Simulation summary

Task: estimate the PET-OMat-S (machine-learned potential) result for a neutral Ta monovacancy (v_Ta) (site 1 of 2) in V2Ta3C5 in R-3m (40-atom supercell, referenced to the pure elements).
Answer: formation energy 3.81 eV

Task: estimate the HSE06 hybrid DFT result for a neutral Ga vacancy (5-fold site) in SrRhGa6 in P4/mmm (32-atom cell, from the pure elements) (remark: doubtful: it includes the strain energy of another functional's geometry).
Answer: formation energy 1.31 eV